DFT results

| Crystal | Symmetry | Method | Result |
|---|---|---|---|
| TaNb₂Sb | Ama2 | r2SCAN | density of states N(E) averaged over approximately E_F ± 0.4 eV 0.491 states/eV per atom; formation energy referenced to the Pm3̄n phases of Nb₃Sb and Ta₃Sb 0.642 meV per atom |
| ordered Ta₀.₅Nb₀.₅ | Pm3̄m | optB88-vdW | density of states N(E) averaged over approximately E_F ± 0.4 eV 1.387 states/eV per atom |